First-principles data

Pb$_{3}$SeTe$_{2}$ (space group P3m1) by PET-OMat-S (machine-learned potential) (remark: doubtful: it relaxed to a cell whose proportions differ from the given one's by over 8%) => volume 44.1 Å3/atom
Al$_{3}$CuCo$_{2}$ (space group C2/m) by PET-OMat-S (machine-learned potential) => volume 12.7 Å3/atom